1. (1-102) face of alpha-phase Al2O3, hydroxylated to 4.1 terminally bound and 4.1 bridge-bonded OH per nm², surface O atom (bonded to 2 H and Al; donating an H bond to Cl; 0.2 Å above the adsorbate-free surface's top heavy atom) beside intact adsorbed HfCl4, coverage 0.82 per nm²: r²SCAN ΔSCF on r²SCAN+rVV10 geometries (remark: its lab check passed, but had no case like this; a bond of the surface opens) O 1s core-level binding energy (CLBE, from the surface's pre-adsorption vacuum level, aligned to one measured peak) 539.23 eV, oxygen 1s core-electron binding energy shift (ΔCEBE) from the same level in the substrate 3.41 eV, O 1s CLS in the initial-state approximation, relative to the substrate peak 2.18 eV, core-hole screening contribution to the O 1s BE shift relative to the substrate signal 1.23 eV
2. amorphous Si3N4 slab terminated by NH2 (4.3 nm⁻²) and NH (4.3 nm⁻²), O atom (in a molecule with no bond to the surface; bonded to H and C; donating an H bond to N) of intact adsorbed iPrOH, coverage 0.86 per nm²: PBEsol ΔSCF on r²SCAN+rVV10 geometries (remark: its lab check passed, but had no case like this; one small patch, and a learned potential made the glass; the surface is metastable, as it has a lower form) O 1s core-level binding energy (CLBE, from the surface's pre-adsorption vacuum level, aligned to one measured peak) 536.21 eV
3. GaAs(110) fully covered with Ga-OH and As-H groups (one OH per top Ga, one H per top As), surface O atom (bonded to H and Ga, and to In of the adsorbate; level with the adsorbate-free surface's top heavy atom) beside the adsorbed product of the step O-H* + InMe3 → O-InMe2* + CH4, coverage 0.74 per nm²: r²SCAN ΔSCF on r²SCAN+rVV10 geometries (remark: its lab check passed, but had no case like this; the surface is metastable, as it has a lower form; the product may have lower forms) O 1s core-level binding energy (CLBE, from the surface's pre-adsorption vacuum level, aligned to one measured peak) 536.57 eV
4. clean monoclinic HfO2(001) slab, surface O atom (bonded to Hf, and to Si of the adsorbate; 0.4 Å above the adsorbate-free surface's top heavy atom) beside reacted SiH(NMe2)3 (split into C4H13N2Si (on Hf and O) and C2H6N (on Hf)), coverage 0.95 per nm²: PBEsol ΔSCF on r²SCAN+rVV10 geometries (remark: its lab check passed, but had no case like this; the surface is metastable, as it has a lower form; other products may be lower) O 1s core-level binding energy (CLBE, from the surface's pre-adsorption vacuum level, aligned to one measured peak) 536.34 eV, oxygen 1s core-electron binding energy shift (ΔCEBE) from the same level in the substrate 0.16 eV
5. hydroxylated wurtzite ZnO(10-10), with 3.0 terminal OH, 3.0 bridging OH and 3.0 H2O per nm², O atom (in CHO2; bonded to C; accepting 2 H bonds from O) of reacted HCOOH (split into CHO2 (on Zn) and H (on O)), coverage 0.75 per nm²: r²SCAN ΔSCF on r²SCAN+rVV10 geometries (remark: other products may be lower) O 1s core-level binding energy (CLBE, from the surface's pre-adsorption vacuum level, aligned to one measured peak) 536.63 eV, oxygen 1s core-electron binding energy shift (ΔCEBE) from the same level in the substrate 1.67 eV, O 1s CLS in the initial-state approximation, relative to the substrate peak 0.25 eV, core-hole screening contribution to the O 1s BE shift relative to the substrate signal 1.42 eV
6. hydroxylated hexagonal La2O3(0001), with 10.0 OH per nm², surface O atom (bonded to 3 La, and to Al of the adsorbate; 0.3 Å below the adsorbate-free surface's top heavy atom) beside the adsorbed product of the step O-H* + AlMe3 → O-AlMe2* + CH4, coverage 0.83 per nm²: HSE06 ΔSCF on r²SCAN+rVV10 geometries (remark: its lab check passed, but had no case like this; one of several forms of this termination; the surface is metastable, as it has a lower form; the product may have lower forms; a little less sure, as it converged slowly) O 1s core-level binding energy (CLBE, from the surface's pre-adsorption vacuum level, aligned to one measured peak) 532.50 eV
7. (101) face of alpha-cristobalite SiO2 carrying 4.9 hydroxyls per square nanometre as single silanols, surface O atom (bonded to H and Si, and to Zr of the adsorbate; level with the adsorbate-free surface's top heavy atom) beside the adsorbed product of the step O-Zr(NEtMe)3* + O3 → O-Zr(NEtMe)2(NMeCHMe-OOOH)* (earlier: Zr(NEtMe)4 binds at O-H and loses NEtMe as HNEtMe), coverage 0.61 per nm²: r²SCAN ΔSCF on r²SCAN+rVV10 geometries (remark: its lab check passed, but had no case like this; the product may have lower forms) O 1s core-level binding energy (CLBE, from the surface's pre-adsorption vacuum level, aligned to one measured peak) 538.84 eV, oxygen 1s core-electron binding energy shift (ΔCEBE) from the same level in the substrate 0.87 eV, O 1s CLS in the initial-state approximation, relative to the substrate peak 0.72 eV, core-hole screening contribution to the O 1s BE shift relative to the substrate signal 0.15 eV